Formula, Symmetry, Method, me* along c [m_e], Effective mass of electrons along the crystallographic a axis [m_e], Effective electron mass in the b direction [m_e]
orthorhombic YTeO3(NO3), Cmce, r2SCAN+rVV10, 7.4, 12, 15